DFT results

Formula, Space group, Method, Result
AgAu6Bi, No. 123, r2SCAN, energy of formation 0.04 eV per atom
V4CoPt5, Pmmm, r2SCAN, mean Bader charge (V) 1.16 e; mean Bader charge (Co) 0.40 e; mean Bader charge (Pt) -1.01 e